First-principles data

PBE run on Pb3S2Se (Imm2), (100) surface, 8.6 Å film finished: surface formation energy = 0.21 J/m^2